First-principles data

Within r2SCAN meta-GGA, Cs2K2OsO4 in C2/m is found to have a mean spins with what they induce (Os) of 2 μB.
Within r2SCAN+U+rVV10, CoMnBr4 in C2/m is found to have a mean spins with what they induce (Co) of 3 μB and a mean spins with what they induce (Mn) of 5 μB.
Within r2SCAN+U, PbEu2I6 in R-3m is found to have a mean spins with what they induce (Eu) of 6.96 μB.
double perovskite Ba2MnMoO6 in Fm-3m was studied in r2SCAN+U, where its mean spins with what they induce (Mn) equals 5 μB.
Sr3Fe3TaSi2O14 in P321 was studied in r2SCAN+U, where its mean spins with what they induce (Fe) equals 5 μB.
Within r2SCAN meta-GGA, SrNi2Rh3 in P6/mmm is found to have a mean spins with what they induce (Ni) of 0.41 μB.
Li2MnI4 in I-42m was studied in r2SCAN+U+rVV10, where its mean spins with what they induce (Mn) equals 5 μB.
Within r2SCAN meta-GGA, Ti2NbO6 in P-31m is found to have a mean spins with what they induce (Ti) of 0.46 μB.
Eu2MgH6 in P-3m1 was studied in r2SCAN+U, where its mean spins with what they induce (Eu) equals 7 μB.
FePtSbO6 in P-31c was studied in r2SCAN+U, where its mean spins with what they induce (Fe) equals 5 μB.
Gd2YTaO7 in Cmcm was studied in r2SCAN meta-GGA, where its mean spins with what they induce (Gd) equals 7 μB.
AgRuTeO6 in P-31c was studied in r2SCAN meta-GGA, where its mean spins with what they induce (Ru) equals 2.79 μB.
Within r2SCAN+U, Zn2NiV3O8 in C2 is found to have a mean spins with what they induce (Ni) of 2 μB.
CsAgCoCl4 in P21/m was studied in r2SCAN+U+rVV10, where its mean spins with what they induce (Co) equals 3 μB.
Within r2SCAN+U, Co2GeO4 in Fd-3m is found to have a mean spins with what they induce (Co) of 3 μB.
Within r2SCAN meta-GGA, PdTiF6 in R-3 is found to have a mean spins with what they induce (Pd) of 2 μB.
Within r2SCAN meta-GGA, V6AuAs in Pm-3 (remark: With all its spins parallel, the crystal lies 19 meV per spin above this order in r2SCAN, which is far less than in the model. So its spins don't follow the model, and none of these values can be relied on) is found to have a mean spins with what they induce (V) of 1.37 μB.
Within r2SCAN+U, melilite-type Ba2FeGe2O7 is found to have a mean spins with what they induce (Fe) of 4 μB.
Within r2SCAN+U, EuPb in P4/mmm is found to have a mean spins with what they induce (Eu) of 7.11 μB.
Na6CoBr8 in R-3m was studied in r2SCAN+U+rVV10, where its mean spins with what they induce (Co) equals 3 μB.
Within r2SCAN+U, La4CoO8 in Cmmm is found to have a mean spins with what they induce (Co) of 1 μB.
RbIn2TiBr6 in P-1 was studied in r2SCAN+U+rVV10, where its mean spins with what they induce (Ti) equals 1 μB.
Within r2SCAN meta-GGA, Rb3Co2Cl8 in R-3m is found to have a mean spins with what they induce (Co) of 3.48 μB.
Na9GdSi4S12 in C2 was studied in r2SCAN meta-GGA, where its mean spins with what they induce (Gd) equals 7 μB.
Within r2SCAN+rVV10, C6H12MnN8O2 in C2/c is found to have a mean spins with what they induce (Mn) of 5 μB.
CsTiI3 in C2/c was studied in r2SCAN+U+rVV10, where its mean spins with what they induce (Ti) equals 2 μB.
VSiTe in P4/nmm was studied in r2SCAN meta-GGA (remark: With all its spins parallel, the crystal lies 6.5 meV per spin above this order in r2SCAN+rVV10, which is far less than in the model. So its spins don't follow the model, and none of these values can be relied on), where its mean spins with what they induce (V) equals 0.84 μB.
GdY(PO4)2 in I-4m2 was studied in r2SCAN meta-GGA, where its mean spins with what they induce (Gd) equals 7 μB.
CrGe2F6 in C2/c was studied in r2SCAN+U+rVV10, where its mean spins with what they induce (Cr) equals 4 μB.
MnVSbO6 in Pbcn was studied in r2SCAN+U, where its mean spins with what they induce (Mn) equals 5 μB.
Na2IrF6 in P4_2/mnm was studied in r2SCAN meta-GGA, where its mean spins with what they induce (Ir) equals 1 μB.
Within r2SCAN meta-GGA, NaPdZr2F11 in C2/m is found to have a mean spins with what they induce (Pd) of 2 μB.